First-principles data

SnPb2STe2 (11-20) [P-3m1, No. 164], slab thickness = 8.8 Å
functional: HSEsol
calculated band gap: 1.19 eV

IrLaSbO (100) [P4/nmm, No. 129], slab thickness = 12.6 Å
functional: DFT (r2SCAN)
mean distance to the nearest neighbour: 2.449 Å
distance between the film's outermost nuclei: 11.19 Å
shortest distance between two atoms: 2.339 Å

Al6Ga2Co (10-10) [P-62m, No. 189], slab thickness = 5.9 Å
functional: hybrid DFT (HSE06)
remark: doubtful
work function: 4.39 eV

K2TiBr4I2 [C2/m]
functional: DFT-PBEsol
lowest optical phonon at the zone centre (negative if imaginary): 24.14 cm⁻¹